{"formula": "surface reaction N2H4(ads) → 2 NH2(ads) on Ir(111) with CO preadsorbed at a coverage of 7.8 nm⁻²", "case": "1.03 nm² cell", "xc": "rev-vdW-DF2", "remark": "the layer rearranges into a higher form than its reference, and a lower one may exist; the saddle is mainly another motion than the bond's breaking", "dTS(N–N) of the breaking bond [Å]": 2.58, "transition-state imaginary-mode wavenumber with immobile slab atoms, sign dropped [cm^-1]": 308, "net adsorbate charge at the transition state from Bader analysis [e]": -0.31, "ZPE correction to the forward barrier [eV]": -0.18}
{"formula": "Ge(111), with one H on each top Ge atom", "case": "ordered monolayer of the alkene C12H7F17 (Ge-H* + R-CH=CH2 → Ge-CH2CH2R*, R = 1H,1H,2H,2H-perfluorodecyl), 3.61 molecules per nm², 2 per cell", "xc": "rev-vdW-DF2", "remark": "this kind of calculation missed its lab check; such changes were mostly too negative", "ΔΦ (vacuum level shift, no band bending) [eV]": 0.98}
{"formula": "W(NtBu)2(NMe2)2 adsorbed on bare hexagonal La2O3(0001)", "case": "coverage 0.62 per nm², intact", "xc": "r2SCAN+rVV10", "remark": "not checked against measurements", "adsorption energy, defined as E(adsorbate/surface) − E(surface) − E(free adsorbate) [eV]": -2.24}
{"formula": "F-terminated bixbyite In2O3(111) (3.4 F nm⁻²)", "case": "reaction In* + F* + CH3COOH(g) → In(CH3COO)* + HF(g) at a top In atom (originally bonded to 3 O and 3 F), 1.78 nm² cell", "xc": "r2SCAN+rVV10", "remark": "not checked against measurements; a state may be metastable", "energy change on ligand uptake [eV]": -0.18}
{"formula": "non-crystalline InGaZnO4 formed by cooling at 3 kelvin per picosecond", "case": "In atom (neighbours O at 2.02, 2.02, 2.07 and 2.16 Å; nearest metal Ga at 2.99 Å; 2.36 Å from the defect) at an O vacancy (charge +2; the missing O was bonded to 2 In, 1 Ga and 1 Zn; nearest metals Zn at 2.3 Å, Ga at 2.3 Å, In at 2.4 Å, In at 2.4 Å and Zn at 3.7 Å)", "xc": "HSE06 on r2SCAN geometries", "remark": "such values missed their lab check, which had only other elements; a learned potential made the glass", "¹¹⁵In quadrupolar coupling constant C_Q [MHz]": 464, "ηQ": 0.26}
{"formula": "reaction [Ta(C6H5O7)(OH)3]⁻(aq) ⇌ [TaO(C6H5O7)(OH)2]²⁻(aq) + H⁺(aq)", "case": "ligand, in any protonation state: citrate", "xc": "ωB97M-V/SMD//B3LYP-D4 with no outer waters and a literature proton hydration energy", "remark": "this method missed its lab check; the method's mean absolute error on like measurements is 4.1 log units", "pK_a at 25 °C": 5.3, "ΔG°_rxn(25 °C) [kJ mol⁻¹]": 30.0}
{"formula": "monoclinic hafnia", "case": "pair made of a S substitutional on O and a Ca substitutional on Hf, charge +2, on the O site with 3 Hf at 2.04 to 2.14 Å, atom: Ca with 6 O at 2.13 to 2.34 Å and 1 S at 2.82 Å, part of the defect", "xc": "HSE06 ΔSCF on r2SCAN geometries", "remark": "such values missed their lab check, which had only other elements", "Ca 2p binding energy minus that of calcium substituting for hafnium in charge state -2 [eV]": 1.88}
{"formula": "hydroxylated (101) face of α-cristobalite SiO2 with 4.9 OH nm⁻² present as single silanols", "case": "band of the torsion of OH bonded to Si (one mode per cell) at the reacting site before the step Zn-O-H* + HfCl4 → Zn-O-HfCl3* + HCl (earlier: ZnMe2 binds at O-H and loses Me as CH4, then H2O replaces the grafted group's Me with OH, releasing CH4), 1.6 nm² cell", "xc": "rev-vdW-DF2", "remark": "not checked against measurements", "IR intensity per cell with the field normal to the surface [km/mol]": 1.1}